diamond cubic Si (Fd-3m, No. 227), C–B defect pair (C_i–B_Si), charge -1, atom: Si with 1 B at 2.03 Å and 3 Si at 2.34 to 2.39 Å, 2.0 Å from the defect | PBEsol ΔSCF on r²SCAN geometries (remark: such values missed their lab check; one k-point can split like atoms by about 0.3 eV; the frozen core may make Si's shifts 10 to 20% too large) | change in silicon 2p binding energy from its perfect-crystal value -0.50 eV
structural model 4 of SiO2 on (001)-oriented Si, Si atom (bonded to 4 O at 1.59 to 1.81 Å; 2.5 Å from the defect's centre; 3.0 Å into the amorphous SiO2 from the interface) at a Si dangling bond (backed by three O) (charge +1; 3.4 Å into the amorphous SiO2 from the interface) in a stack | HSE06 ΔSCF (remark: atoms' shifts narrowly missed their lab check; one small model of the interface; the frozen core made Si's shifts 12% too large in test molecules; includes this model's interface dipole) | Si 2p core-level shift relative to the mean binding energy inside defect-free Si 5.59 eV
SiO2 on the basal planes of 4H-SiC, added Si atom (bonded to 4 Si at 2.17 to 2.24 Å; 1.1 Å into the 4H-SiC from the interface at the Si face (0001) of 4H-SiC) at Si on C's site (charge 0; 1.1 Å into the 4H-SiC from the interface at the Si face (0001) of 4H-SiC) in a stack | r²SCAN ΔSCF on HSE06 geometries (remark: atoms' shifts narrowly missed their lab check; one small model of the interface; the frozen core made Si's shifts 12% too large in test molecules) | Si 2p binding energy minus its average over interior sites of the 4H-SiC without the defect -2.78 eV
SiO2 on strained Si0.75Ge0.25(001) lattice-matched in plane to Si, Si atom (bonded to 2 O at 1.64 to 1.65 Å and 2 Si at 2.36 Å; 5.6 Å from the defect's centre; 0.7 Å into the Si0.75Ge0.25 from the interface) at interstitial H (charge -1; 0.2 Å into the amorphous SiO2 from the interface) in a stack | HSE06 ΔSCF (remark: atoms' shifts narrowly missed their lab check; one small model of the interface; the alloy is an ordered stand-in; the frozen core made Si's shifts 12% too large in test molecules) | ΔBE (Si 2p, same atom, with defect minus without) -0.33 eV
4H-SiC, Si interstitial (Si_i), 4H polytype, charge +2, atom: Si with 3 C at 1.86 Å and 6 Si at 2.30 to 2.36 Å, part of the defect | HSE06 ΔSCF on r²SCAN geometries (remark: such values missed their lab check; the frozen core may make Si's shifts 10 to 20% too large) | Si 2p XPS chemical shift vs. the mean of all silicon sites in the defect-free crystal 0.90 eV